Compound & Symmetry & Functional & Tuned share of exact exchange at short range [%] & Spread of the Wannier function that it's tuned on [Å²] \\
\hline
chalcopyrite CuAlS2 & I-42d & an optimally tuned hybrid (PBE-based) & 25.9 & 3.10 \\
K2Sn2O3 & I213 & an optimally tuned hybrid (PBE-based) & 44.3 & 1.87 \\
CuMg$_{23}$Mo$_{7}$ReN$_{32}$ & P1 & an optimally tuned hybrid (PBE-based) & 21.5 & 4.91 \\
SrCa$_{2}$SnTe$_{4}$ & I4/mmm & an optimally tuned hybrid (PBE-based) & 29.5 & 7.03 \\